{"formula": "Pb2AlTaO6", "sg": "Fm-3m, No. 225", "case": "(001) in-plane biaxial strain of -2%", "xc": "LDA", "average volume per atom [Å^3/atom]": 11.4}